formula  space group  system  functional  result
ZrP2O7 (001) surface  Pnnm, No. 58  10.9 Å film  HSE06  E_vac − E_VBM 9.29 eV
Ag8Al3  C2/m, No. 12  -  PBEsol  DOS near E_F (about ±0.4 eV) 0.263 states/eV per atom
Sr2Pd3ZnSi4  C222, No. 21  nickel substituting for palladium (Ni_Pd) (4-fold site), 1 in 9  AM05  DOS near E_F (about ±0.4 eV) 0.417 states/eV per atom
LaY4Al2 (11-20) surface  R-3m, No. 166  8.0 Å film  PBEsol  vacuum work function 3.40 eV